First-principles data

According to PET-MAD-S 1.6 (machine-learned potential), Cd2ZnWO6 (#14) (under +1.5% shear between [001] and [010]) has an elastic strain energy of 0.475 meV/atom and a shear stress σs of 0.902 GPa. According to DFT-LDA, Zn6MnO8 (#225) has a net spin moment of 0.20 μB/atom.